First-principles data

With rev-vdW-DF2, we obtain for Ta_2 on clean β-Si3N4(0001) (most stable structure located, not reacted with the substrate) (remark: the same calculation in r2SCAN+rVV10 missed its lab check; the intact adatom is only metastable; the surface is metastable, as it has a lower form; the flat form isn't level) a binding energy per atom against isolated adatoms (positive if bound) of -0.67 eV and an energy to detach one atom as an isolated adatom of -1.35 eV.
With r2SCAN+rVV10, we obtain for W_2 on single-layer WS2 (most stable structure located, not reacted with the substrate) (remark: this method missed its lab check; the intact adatom is only metastable; rests on an intact structure that is metastable against reacting with the surface) a binding energy per atom against isolated adatoms (positive if bound) of 1.43 eV and an energy to detach one atom as an isolated adatom of 2.86 eV.
With r2SCAN+rVV10, we obtain for a 2-atom In cluster on Ir(111) (lowest form found, unreacted with the surface) (remark: this method missed its lab check) a binding energy per atom against isolated adatoms (positive if bound) of 0.03 eV, an energy to detach one atom as an isolated adatom of 0.05 eV and a binding energy per atom against free atoms (positive if bound) of 3.69 eV.
Calculations on Zn_2 on single-layer MoS2 (most stable structure located, not reacted with the substrate) with HSE06+D3(BJ)//r2SCAN+rVV10 (remark: the same calculation in r2SCAN+rVV10 missed its lab check) yield a binding energy per atom against isolated adatoms (positive if bound) of -0.05 eV, an energy to detach one atom as an isolated adatom of -0.11 eV and a binding energy per atom against free atoms (positive if bound) of 0.36 eV.
Calculations on a 3-atom Sn cluster on monolayer 1T-SnS2 (lowest form found, unreacted with the surface) with r2SCAN+rVV10 (remark: this method missed its lab check) yield a binding energy per atom against isolated adatoms (positive if bound) of 0.28 eV, an energy to detach one atom as an isolated adatom of 0.68 eV and a binding energy per atom against free atoms (positive if bound) of 2.60 eV.
Calculations on an adsorbed rhodium cluster of 6 atoms on clean monoclinic WO3(001) (most stable structure located, not reacted with the substrate) with rev-vdW-DF2 (remark: the same calculation in r2SCAN+rVV10 missed its lab check; the program warned about an electronic state) yield a binding energy per atom against isolated adatoms (positive if bound) of 0.91 eV, an energy per atom relative to the bulk metal of 1.82 eV, a binding energy per atom against free atoms (positive if bound) of 4.29 eV, an energy to split into adsorbed clusters of 4 and 2 atoms of 2.87 eV and an energy to split into adsorbed clusters of 3 and 3 atoms of 3.21 eV.
With rev-vdW-DF2, we obtain for Fe_6 on single-layer MoSe2 (most stable structure located, not reacted with the substrate) (remark: the same calculation in r2SCAN+rVV10 missed its lab check; rests on an intact structure that is metastable against reacting with the surface) a binding energy per atom against isolated adatoms (positive if bound) of 1.23 eV, an energy to detach one atom as an isolated adatom of 2.23 eV, an energy per atom relative to the bulk metal of 1.95 eV, a binding energy per atom against free atoms (positive if bound) of 3.08 eV, an energy to split into adsorbed clusters of 4 and 2 atoms of 3.07 eV and an energy to split into adsorbed clusters of 3 and 3 atoms of 3.29 eV.
Calculations on a 2-atom Pt cluster on bare RuAl(110) (lowest form found, unreacted with the surface) with GGA-PBEsol (remark: the same calculation in r2SCAN+rVV10 missed its lab check) yield a binding energy per atom against isolated adatoms (positive if bound) of 0.05 eV, an energy to detach one atom as an isolated adatom of 0.10 eV and an energy per atom relative to the bulk metal of 0.29 eV.
Calculations on rhodium cluster (4 atoms) on SiO2 (α-cristobalite, (101) surface, 4.9 NH2 per nm²) (most stable structure located, not reacted with the substrate) with rev-vdW-DF2 (remark: the same calculation in r2SCAN+rVV10 missed its lab check; may include a change of the surface itself; rests on an intact structure that is metastable against reacting with the surface; the surface is metastable, as it has a lower form) yield a binding energy per atom against isolated adatoms (positive if bound) of 0.90 eV, an energy to detach one atom as an isolated adatom of 1.74 eV, an energy per atom relative to the bulk metal of 2.74 eV, a binding energy per atom against free atoms (positive if bound) of 3.38 eV and an energy to split into adsorbed clusters of 2 and 2 atoms of 0.75 eV.
Calculations on In_5 on single-layer MoTe2 (most stable structure located, not reacted with the substrate) with r2SCAN+rVV10 (remark: this method missed its lab check) yield a binding energy per atom against isolated adatoms (positive if bound) of 0.49 eV, an energy to detach one atom as an isolated adatom of 0.56 eV, a binding energy per atom against free atoms (positive if bound) of 1.80 eV and an energy to split into adsorbed clusters of 3 and 2 atoms of 1.50 eV.
With r2SCAN+rVV10, we obtain for an adsorbed palladium cluster of 5 atoms on clean RuO2(110) (most stable structure located, not reacted with the substrate) (remark: this method missed its lab check; the slab's magnetism may be an artefact) a binding energy per atom against isolated adatoms (positive if bound) of 0.85 eV, an energy to detach one atom as an isolated adatom of 1.45 eV, a binding energy per atom against free atoms (positive if bound) of 3.46 eV and an energy to split into adsorbed clusters of 3 and 2 atoms of 2.02 eV.
Calculations on a cluster of 6 Fe atoms on a single layer of 1T-HfS2 (most stable structure located, not reacted with the substrate) with GGA-PBEsol (remark: the same calculation in r2SCAN+rVV10 missed its lab check; rests on an intact structure that is metastable against reacting with the surface) yield a binding energy per atom against isolated adatoms (positive if bound) of -0.34 eV, an energy to detach one atom as an isolated adatom of -0.11 eV, an energy per atom relative to the bulk metal of 1.33 eV, a binding energy per atom against free atoms (positive if bound) of 4.33 eV, an energy to split into adsorbed clusters of 4 and 2 atoms of -0.06 eV and an energy to split into adsorbed clusters of 3 and 3 atoms of -0.21 eV.
Calculations on a supported Bi_6 cluster on Mo(110) with a half-monolayer (2×1) adlayer of O in 3-fold hollows (most stable structure located, not reacted with the substrate) with RPBE (remark: the same calculation in r2SCAN+rVV10 missed its lab check; a larger cell may hold a lower, longer shape; a cluster changed between flat and heaped in this method; the flat form isn't level) yield a binding energy per atom against isolated adatoms (positive if bound) of -0.11 eV, a binding energy per atom against free atoms (positive if bound) of 2.14 eV, an energy to split into adsorbed clusters of 4 and 2 atoms of -0.05 eV and an energy to split into adsorbed clusters of 3 and 3 atoms of -0.35 eV.
Calculations on a cluster of 3 Mg atoms on a single layer of 1T-PtSe2 (most stable structure located, not reacted with the substrate) with r2SCAN+rVV10 (remark: this method missed its lab check; rests on an intact structure that is metastable against reacting with the surface) yield a binding energy per atom against isolated adatoms (positive if bound) of 0.10 eV, an energy to detach one atom as an isolated adatom of 0.30 eV, an energy per atom relative to the bulk metal of 0.73 eV and a binding energy per atom against free atoms (positive if bound) of 1.09 eV.
With rev-vdW-DF2, we obtain for W_3 on H-terminated Si(100)-(2×1), one H per dimer atom (lowest-energy configuration found, surface reaction allowed) (remark: the same calculation in r2SCAN+rVV10 missed its lab check; an atom lies within the surface; includes the cost of raising sunken adatoms to the surface; it reacts with the surface, and a lower structure may well be missing) a binding energy per atom against isolated adatoms (positive if bound) of 0.99 eV.
With GGA-PBEsol, we obtain for an adsorbed zinc cluster of 6 atoms on clean GaAs(110) (most stable structure located, not reacted with the substrate) (remark: the same calculation in r2SCAN+rVV10 missed its lab check; the flat form isn't level) a binding energy per atom against isolated adatoms (positive if bound) of 0.07 eV, an energy to detach one atom as an isolated adatom of 0.24 eV, an energy per atom relative to the bulk metal of 0.55 eV, a binding energy per atom against free atoms (positive if bound) of 1.04 eV, an energy to split into adsorbed clusters of 4 and 2 atoms of 0.44 eV and an energy to split into adsorbed clusters of 3 and 3 atoms of -0.01 eV.
Calculations on the Zn_3 cluster on α-Al2O3(0001) hydroxylated with 15.3 bridging OH per nm² (most stable structure located, not reacted with the substrate) with rev-vdW-DF2 (remark: the same calculation in r2SCAN+rVV10 missed its lab check; the flat form isn't level) yield a binding energy per atom against isolated adatoms (positive if bound) of 0.05 eV, an energy per atom relative to the bulk metal of 0.87 eV and a binding energy per atom against free atoms (positive if bound) of 0.23 eV.
Calculations on an adsorbed iron cluster of 4 atoms on clean MgO(100) (most stable structure located, not reacted with the substrate) with GGA-PBEsol (remark: the same calculation in r2SCAN+rVV10 missed its lab check; a larger cell may hold a lower, longer shape) yield a binding energy per atom against isolated adatoms (positive if bound) of 1.58 eV, an energy to detach one atom as an isolated adatom of 2.57 eV, an energy per atom relative to the bulk metal of 2.40 eV, a binding energy per atom against free atoms (positive if bound) of 3.25 eV and an energy to split into adsorbed clusters of 2 and 2 atoms of 2.74 eV.
With r2SCAN+rVV10, we obtain for a 2-atom Pd cluster on bare wurtzite ZnO(10-10) (lowest form found, unreacted with the surface) (remark: this method missed its lab check) a binding energy per atom against isolated adatoms (positive if bound) of 0.35 eV, an energy to detach one atom as an isolated adatom of 0.70 eV and a binding energy per atom against free atoms (positive if bound) of 2.57 eV.
With RPBE, we obtain for a 6-atom Co cluster on TiN(111), with a full layer of O in the places of the next N, and H on one O in three (lowest form found, unreacted with the surface) (remark: the same calculation in r2SCAN+rVV10 missed its lab check; a larger cell may hold a lower, longer shape; rests on an intact structure that is metastable against reacting with the surface; a cluster changed between flat and heaped in this method; an idealized termination; the flat form isn't level) a binding energy per atom against isolated adatoms (positive if bound) of 1.49 eV, an energy to detach one atom as an isolated adatom of 2.39 eV, an energy per atom relative to the bulk metal of 1.80 eV, a binding energy per atom against free atoms (positive if bound) of 2.55 eV, an energy to split into adsorbed clusters of 4 and 2 atoms of 3.35 eV and an energy to split into adsorbed clusters of 3 and 3 atoms of 3.49 eV.
Calculations on a 6-atom Mg cluster on H-terminated Ru(0001), H in fcc sites at full monolayer coverage (most stable structure located, not reacted with the substrate) with r2SCAN+rVV10 (remark: this method missed its lab check) yield a binding energy per atom against isolated adatoms (positive if bound) of 0.22 eV, an energy to detach one atom as an isolated adatom of 0.35 eV, an energy per atom relative to the bulk metal of -0.04 eV, a binding energy per atom against free atoms (positive if bound) of 1.86 eV, an energy to split into adsorbed clusters of 4 and 2 atoms of 0.45 eV and an energy to split into adsorbed clusters of 3 and 3 atoms of -0.11 eV.
Calculations on an adsorbed indium cluster of 2 atoms on clean InP(110) (most stable structure located, not reacted with the substrate) with GGA-PBEsol (remark: the same calculation in r2SCAN+rVV10 missed its lab check; the flat form isn't level) yield a binding energy per atom against isolated adatoms (positive if bound) of 0.15 eV, an energy to detach one atom as an isolated adatom of 0.31 eV and a binding energy per atom against free atoms (positive if bound) of 2.28 eV.
With GGA-PBEsol, we obtain for Mo_3 cluster on the hydroxylated (-111) surface of monoclinic HfO2 with 2.3 nm⁻² terminal OH and 2.3 nm⁻² bridging OH (most stable structure located, not reacted with the substrate) (remark: the same calculation in r2SCAN+rVV10 missed its lab check; may include a change of the surface itself; the intact adatom is only metastable; a cluster reacted with the surface in this method) a binding energy per atom against isolated adatoms (positive if bound) of 1.91 eV and an energy to detach one atom as an isolated adatom of 2.74 eV.
With RPBE, we obtain for Zn2 cluster on Rh(111) (most stable structure located, not reacted with the substrate) (remark: the same calculation in r2SCAN+rVV10 missed its lab check) a binding energy per atom against isolated adatoms (positive if bound) of 0.01 eV, an energy to detach one atom as an isolated adatom of 0.03 eV, an energy per atom relative to the bulk metal of -0.51 eV and a binding energy per atom against free atoms (positive if bound) of 1.25 eV.
Calculations on Nb_2 adsorbed on C54-phase TiSi2(001), clean surface (lowest-energy configuration found, surface reaction allowed) with GGA-PBEsol (remark: the same calculation in r2SCAN+rVV10 missed its lab check; may include a change of the surface itself; it reacts with the surface, and a lower structure may well be missing; the thin slab distorts; the surface is metastable, as it has a lower form) yield a binding energy per atom against isolated adatoms (positive if bound) of -1.33 eV and an energy per atom relative to the bulk metal of 0.35 eV.
Calculations on a 4-atom Re cluster on monolayer h-BN (lowest form found, unreacted with the surface) with HSE06+D3(BJ)//r2SCAN+rVV10 (remark: the same calculation in r2SCAN+rVV10 missed its lab check; the flat form isn't level) yield a binding energy per atom against isolated adatoms (positive if bound) of 2.47 eV, a binding energy per atom against free atoms (positive if bound) of 2.82 eV and an energy to split into adsorbed clusters of 2 and 2 atoms of 4.64 eV.
Calculations on Mn3 cluster on Al(111) (most stable structure located, not reacted with the substrate) with GGA-PBEsol (remark: the same calculation in r2SCAN+rVV10 missed its lab check) yield a binding energy per atom against isolated adatoms (positive if bound) of 0.66 eV and a binding energy per atom against free atoms (positive if bound) of 3.17 eV.